Simulation summary

formula; space group; case; theory; remark; result
Ge₂Ta (0001) surface; P6₂22; 11.4 Å thick; CHGNet 0.3.0 (machine-learned potential); -; surface energy 0.7 J/m²
LiNaNb₂O₆; R3; -; PBEsol; -; energy of formation -2.6 eV per atom
Bi₂GeSe₂Te₂; R3m; two-dimensional (2D) nanosheet, 1-layer; HSEsol; doubtful; electron affinity 4.2 eV
AlAs₂Ga (100) surface; Pmn2₁; 8.0 Å thick; LDA; doubtful: it includes the strain energy of another functional's geometry; surface energy 0.8 J/m²